1. orthorhombic Ca2Pt4Ge3 (space group Cmce): HSE06 computed electronic band gap 0.0 eV
2. cubic LaCu4Ag (space group F-43m): r2SCAN real relative permittivity (n² − k²) at 633 nm -1.9, absorptive part ε_2 of the complex permittivity for 633 nm light 22
3. cubic NaPtCd2 (space group Fm-3m): r2SCAN V/N 19 Å³ per atom
4. monoclinic K2Ag2SnSe4 (space group P2/c): r²SCAN+rVV10 conduction-band effective mass 0.24 m_e
5. tetragonal Ba2LaF8 (space group I4/mmm): HSE06 computed electronic band gap 0.0 eV
6. monoclinic Mg3Au2Ga4 (space group C2/m): r2SCAN 450 nm reflectance 68 %, 550 nm reflectance 68 %, 633 nm reflectance 68 %, 650 nm reflectance 68 %
7. cubic YMgIr4 (space group F-43m): r2SCAN yttrium electric field gradient (V_zz) 0.00 ×10²¹ V/m², magnesium electric field gradient (V_zz) 0.00 ×10²¹ V/m²
8. orthorhombic PdCu6Zn2 (space group Immm): r2SCAN palladium electric field gradient (V_zz) -3.19 ×10²¹ V/m², (V_xx − V_yy)/V_zz at the Pd site 0.70, magnitude of the Pd quadrupole coupling constant 50.9 MHz, highest zero-field quadrupole resonance frequency of the Pd nuclei 14.2 MHz, zinc electric field gradient (V_zz) 1.09 ×10²¹ V/m², (V_xx − V_yy)/V_zz at the Zn site 0.86
9. tetragonal Ca2CuIn8 (space group P4/mmm): r2SCAN mean Bader charge on calcium atoms 1.29 e, mean Bader charge on copper atoms -0.38 e, mean Bader charge on indium atoms -0.27 e
10. monoclinic Zn3(PO4)2·H2O (space group P21/c): HSE06 computed electronic band gap 5.6 eV
11. L12 TiZn3: r2SCAN Ti 3d PDOS per atom integrated over occupied states 3.5, centre of gravity of the occupied Ti 3d states with respect to the Fermi energy -1.39 eV, Zn 3d PDOS per atom integrated over occupied states 10, centre of gravity of the occupied Zn 3d states with respect to the Fermi energy -7.39 eV
12. tetragonal Y2Mn3Si5 (space group P4/mnc): r2SCAN Y 4d PDOS per atom integrated over occupied states 2.4, centre of gravity of the occupied Y 4d states with respect to the Fermi energy -3.05 eV, Mn 3d PDOS per atom integrated over occupied states 5.9, centre of gravity of the occupied Mn 3d states with respect to the Fermi energy -2.40 eV, Si 3p PDOS per atom integrated over occupied states 2.9, centre of gravity of the occupied Si 3p states with respect to the Fermi energy -3.94 eV
13. trigonal La9Al3N2 (space group P-3m1): r2SCAN volume magnetization μ_0M 0.042 T, spin polarisation P(E_F) 2 %
14. trigonal NaAc3Co2O9 (space group P321): r²SCAN+U highest spin moment in any atom-centred sphere 1.03 Bohr magnetons, energy of the most stable non-altermagnetic spin configuration with respect to the most stable altermagnetic one -8.7 meV per magnetic atom
15. tetragonal TiMnCo2Pt2Al2 (space group P-4m2): r2SCAN bulk elastic modulus 181 GPa
16. rhombohedral Sc3GaO6 (space group R-3): HSE06 computed lowest direct bandgap 6.37 eV, computed E_g (with SOC) 6.26 eV